| formula | symmetry | case | theory | remark | minimum stable charge q_min [e] |
|---|---|---|---|---|---|
| Al8SbAs7 | F-43m | Au_Al, an ordered alloy, on the 16e site with 3 As + 1 Sb neighbours at a mean 2.49 Å | hybrid DFT (HSE06) | a charge may not be stable | -2 |
| Al7BN8 | Cm | Ni_Al, an ordered alloy, on the 4b site with 4 N neighbours at a mean 1.90 Å | r²SCAN with HSE06 band edges | the carriers may be the host's own; a charge may not be stable; a further charge may be stable; this method missed its lab check | -3 |